Computed values

crystal  system  method  remark  result
free-standing ZrO2 slab (parent phase: polar orthorhombic Pca21, orientation: (110), cation layers: 8)  polar axis along c, 3 NH3 adsorbed on each surface per 37 Å² cell  LDA on r²SCAN+rVV10 geometries  not checked against measurements  surface energy (mean of both faces, relative to the crystal and free NH3 at 0 K) 0.0 J/m²; energy relative to the bulk monoclinic (P21/c) phase and free NH3 at 0 K 35.6 meV per cation; energy of the crystal that it was cut from relative to the bulk monoclinic (P21/c) phase 40.1 meV per cation; energy change from the bare film (per NH3 taken up, negative if favorable) -1.344 eV
free-standing TiO2 in the rutile structure (P42/mnm, (100) slab, thickness = 5 cation layers)  adsorbate-free  HSE06 on r²SCAN+rVV10 geometries  not checked against measurements  surface energy (mean of both faces) 0.8 J/m²; magnitude of the difference between its faces' vacuum levels 0.00 eV